Simulation summary

According to r2SCAN with HSE06 band edges, Si-site Pt (PtSi) in 4H-SiC (site 2b, first shell 4 × C at 1.89 Å on average, in the dopant's best-case growth limit, with Pt at -0.86 eV and Si at -0.59 eV versus their elemental reference phases) (remark: not checked against measurements) has a formation energy with Fermi level at valence band top (charge +2) of 3.48 eV, a formation energy with Fermi level at valence band top (charge +1) of 4.29 eV, a formation energy with Fermi level at valence band top (charge 0) of 5.63 eV, a formation energy with Fermi level at valence band top (charge -1) of 7.48 eV, a formation energy with Fermi level at valence band top (charge -2) of 10.31 eV and a formation energy with Fermi level in mid gap of 5.63 eV.

According to r2SCAN with HSE06 band edges, As on Cu's site in Cu2O (space group Pn-3m) (in the growth that favours it most, with chemical potentials relative to the elements of -0.83 eV for As and 0 eV for Cu) (remark: not checked against measurements) has a formation energy with Fermi level at valence band top (charge +1) of 1.39 eV, a formation energy with Fermi level at valence band top (charge 0) of 2.29 eV, a formation energy with Fermi level at valence band top (charge -1) of 3.33 eV, a formation energy with Fermi level at valence band top (charge -2) of 5.28 eV and a formation energy with Fermi level in mid gap of 2.29 eV.

At the r2SCAN with HSE06 band edges + a polaron self-interaction correction level, Al-site La (LaAl) in sapphire (Al2O3) (under the most favourable growth conditions for the dopant, Δμ_La = -1.62 eV and Δμ_Al = -0.1 eV relative to the elemental phases) (remark: not converged with the cell's size; not checked against measurements) shows a formation energy with Fermi level at valence band top (charge +1) of 3.47 eV.

According to r2SCAN with HSE06 band edges, Si-site Cu (CuSi) in alpha-quartz SiO2 (space group No. 154) (under the most favourable growth conditions for the dopant, Δμ_Cu = -0.47 eV and Δμ_Si = -6.86 eV relative to the elemental phases) (remark: an unsure finite-size correction; not checked against measurements) has a formation energy with Fermi level at valence band top (charge -2) of 11.76 eV and a formation energy with Fermi level at valence band top (charge -3) of 19.87 eV.

At the r2SCAN with HSE06 band edges level, O-site Br (BrO) in rutile (TiO2) (under the most favourable growth conditions for the dopant, Δμ_Br = -1.1 eV and Δμ_O = -3.71 eV relative to the elemental phases) (remark: not converged with the cell's size; not checked against measurements) shows a formation energy with Fermi level at valence band top (charge +1) of 0.17 eV and a formation energy with Fermi level in mid gap of 1.85 eV.

At the r2SCAN+rVV10 with HSE06 band edges level, In-site Cu (CuIn) in ordered In0.75Al0.25As (space group No. 215) (atomically ordered alloy, growth limit most favourable to defect formation, copper and indium chemical potentials of 0 and -0.72 eV, respectively, measured from the elements) (remark: not converged with the cell's size; not checked against measurements) shows a formation energy with Fermi level at valence band top (charge 0) of 1.70 eV.

At the r2SCAN with HSE06 band edges level, interstitial Si (Si_i) in tetragonal PbTiO3 (space group No. 99) (at the chemical-potential limit giving the lowest formation energy, Δμ(Si) = -3.77 eV (elemental reference)) (remark: a lower state may be missing; an unsure finite-size correction; not checked against measurements) shows a formation energy with Fermi level at valence band top (charge +4) of -3.34 eV and a formation energy with Fermi level in mid gap of 2.77 eV.

According to r2SCAN+rVV10 with HSE06 band edges, Si on Mo's site in 3R-MoS2 (space group R3m) (in the growth that favours it most, with chemical potentials relative to the elements of -0.26 eV for Si and -0.98 eV for Mo) (remark: not checked against measurements) has a formation energy with Fermi level at valence band top (charge +1) of 3.81 eV, a formation energy with Fermi level at valence band top (charge 0) of 3.59 eV, a formation energy with Fermi level at valence band top (charge -1) of 3.99 eV, a formation energy with Fermi level at valence band top (charge -2) of 4.75 eV and a formation energy with Fermi level in mid gap of 3.28 eV.

According to r2SCAN with HSE06 band edges, Zr-site Ti (TiZr) in zircon-type ZrSiO4 (under the most favourable growth conditions for the dopant, Δμ_Ti = -7.8 eV and Δμ_Zr = -9.29 eV relative to the elemental phases) (remark: not checked against measurements) has a formation energy with Fermi level at valence band top (charge 0) of 1.09 eV, a formation energy with Fermi level at valence band top (charge -1) of 5.23 eV, a formation energy with Fermi level at valence band top (charge -2) of 11.34 eV and a formation energy with Fermi level in mid gap of 1.09 eV.

According to r2SCAN with HSE06 band edges, Al-site C (CAl) in rhombohedral LaAlO3 (space group No. 167) (under the most favourable growth conditions for the dopant, Δμ_C = 0 eV and Δμ_Al = -4.65 eV relative to the elemental phases) (remark: not checked against measurements) has a formation energy with Fermi level at valence band top (charge +1) of 1.07 eV, a formation energy with Fermi level at valence band top (charge 0) of 5.01 eV, a formation energy with Fermi level at valence band top (charge -1) of 9.41 eV and a formation energy with Fermi level in mid gap of 3.73 eV.

According to r2SCAN with HSE06 band edges, interstitial Zn in YAG (Y3Al5O12) (space group Ia-3d) (in the growth that favours it most, with chemical potentials relative to the elements of 0 eV for Zn) (remark: a lower state may be missing; not checked against measurements) has a formation energy with Fermi level at valence band top (charge +2) of -3.13 eV, a formation energy with Fermi level at valence band top (charge +1) of 2.20 eV, a formation energy with Fermi level at valence band top (charge 0) of 7.54 eV and a formation energy with Fermi level in mid gap of 3.12 eV.

At the r2SCAN with HSE06 band edges level, As on Zr's site in HfZrO4 (space group P21) (an ordered alloy, in the growth that favours it most, with chemical potentials relative to the elements of -0.76 eV for As and -8.04 eV for Zr) (remark: not checked against measurements) shows a formation energy with Fermi level at valence band top (charge +1) of -1.01 eV, a formation energy with Fermi level at valence band top (charge 0) of 1.80 eV, a formation energy with Fermi level at valence band top (charge -1) of 3.84 eV and a formation energy with Fermi level in mid gap of 0.98 eV.

According to hybrid DFT (HSE06), interstitial Mo (Mo_i) in Si2ON2 (space group No. 36) (μi = μi(pure element) for every species) (remark: a lower state may be missing; a hybrid suits this metal reservoir poorly; not checked against measurements) has a formation energy with Fermi level at valence band top (charge -1) of 10.61 eV, a formation energy with Fermi level at valence band top (charge -3) of 21.71 eV and a formation energy with Fermi level at valence band top (charge -4) of 28.30 eV.

At the r2SCAN with HSE06 band edges level, Mg-site Re (ReMg) in periclase (MgO) (under the most favourable growth conditions for the dopant, Δμ_Re = 0 eV and Δμ_Mg = -3.48 eV relative to the elemental phases) (remark: not checked against measurements) shows a formation energy with Fermi level at valence band top (charge +2) of -4.16 eV, a formation energy with Fermi level at valence band top (charge +1) of -0.55 eV, a formation energy with Fermi level at valence band top (charge 0) of 4.04 eV, a formation energy with Fermi level at valence band top (charge -1) of 9.55 eV and a formation energy with Fermi level in mid gap of 2.38 eV.

According to r2SCAN+rVV10 with HSE06 band edges + a polaron self-interaction correction, Gd on Ge's site in cristobalite-like GeSe2 (space group I-42d) (with chemical potentials relative to the elements of 0 eV for Gd and 0 eV for Ge) (remark: not converged with the cell's size; the guest's 4f shell is frozen; not checked against measurements) has a formation energy with Fermi level at valence band top (charge 0) of -2.18 eV.

According to hybrid DFT (HSE06), O-site As (AsO) in bixbyite Y2O3 (μi = μi(pure element) for every species) (remark: an unsure finite-size correction; not checked against measurements) has a formation energy with Fermi level at valence band top (charge +5) of -3.90 eV.

At the r2SCAN with HSE06 band edges level, interstitial F (F_i) in zincblende CdS (space group No. 216) (at the chemical-potential limit giving the lowest formation energy, Δμ(F) = -2.94 eV (elemental reference)) (remark: a lower state may be missing; not checked against measurements) shows a formation energy with Fermi level at valence band top (charge +1) of 1.28 eV, a formation energy with Fermi level at valence band top (charge -1) of 1.97 eV and a formation energy with Fermi level in mid gap of 0.91 eV.

According to r2SCAN with HSE06 band edges + a hydrogenic model with r2SCAN's band mass, interstitial Ag in diamond-cubic Ge (space group Fd-3m) (in the growth that favours it most, with chemical potentials relative to the elements of 0 eV for Ag) (remark: an unsure finite-size correction; a lower state may be missing; not checked against measurements) has a formation energy with Fermi level at valence band top (charge 0) of 2.82 eV.

At the r2SCAN with HSE06 band edges level, Zr-site Sb (SbZr) in baddeleyite (ZrO2) (under the most favourable growth conditions for the dopant, Δμ_Sb = -0.57 eV and Δμ_Zr = -7.32 eV relative to the elemental phases) (remark: not checked against measurements) shows a formation energy with Fermi level at valence band top (charge +1) of -2.08 eV, a formation energy with Fermi level at valence band top (charge 0) of 1.33 eV, a formation energy with Fermi level at valence band top (charge -1) of 4.26 eV and a formation energy with Fermi level in mid gap of 0.52 eV.

At the r2SCAN with HSE06 band edges level, interstitial Ta (Ta_i) in rhombohedral AlF3 (at the chemical-potential limit giving the lowest formation energy, Δμ(Ta) = 0 eV (elemental reference)) (remark: a lower state may be missing; not checked against measurements) shows a formation energy with Fermi level at valence band top (charge +1) of 1.38 eV, a formation energy with Fermi level at valence band top (charge 0) of 9.62 eV, a formation energy with Fermi level at valence band top (charge -1) of 18.89 eV and a formation energy with Fermi level at valence band top (charge -2) of 28.17 eV.

According to r2SCAN with HSE06 band edges, interstitial P (P_i) in ordered PbZr0.5Ti0.5O3 (space group No. 160) (at the chemical-potential limit giving the lowest formation energy, Δμ(P) = -3.52 eV (elemental reference)) (remark: a lower state may be missing; not checked against measurements) has a formation energy with Fermi level at valence band top (charge -2) of 13.78 eV.

According to r2SCAN+rVV10 with HSE06 band edges + a hydrogenic model with r2SCAN's band mass, interstitial F (F_i) in gamma-InSe (at the chemical-potential limit giving the lowest formation energy, Δμ(F) = -3.59 eV (elemental reference)) (remark: a lower state may be missing; not checked against measurements) has a formation energy with Fermi level at valence band top (charge 0) of 0.94 eV.

At the r2SCAN with HSE06 band edges level, Li on Si's site in diamond cubic Si (space group Fd-3m) (in the growth that favours it most, with chemical potentials relative to the elements of -0.42 eV for Li and 0 eV for Si) (remark: an unsure finite-size correction; not checked against measurements) shows a formation energy with Fermi level at valence band top (charge -3) of 7.07 eV.

At the r2SCAN with HSE06 band edges level, interstitial W in beta-Ga2O3 (space group C2/m) (in the growth that favours it most, with chemical potentials relative to the elements of 0 eV for W) (remark: a lower state may be missing; an unsure finite-size correction; not checked against measurements) shows a formation energy with Fermi level at valence band top (charge +6) of -10.30 eV, a formation energy with Fermi level at valence band top (charge +5) of -8.82 eV, a formation energy with Fermi level at valence band top (charge +4) of -6.67 eV, a formation energy with Fermi level at valence band top (charge +3) of -3.97 eV and a formation energy with Fermi level in mid gap of 1.67 eV.